Computed values

Compound & Symmetry & Method & Calculated electronic band gap E_g with SOC included [eV] \\
\hline
orthorhombic Mo2Ir3B5 (molybdenum iridium boride) & No. 44 & DFT-r2SCAN & 0.00 \\
monoclinic Hf2FeP (hafnium iron phosphide) & No. 11 & DFT-r2SCAN & 0.00 \\
monoclinic Sn5S6 (tin sulfide) & No. 12 & DFT-HSE06 & 0.00 \\
Sr3Au3Sn & C2/m & DFT-r2SCAN & 0.00 \\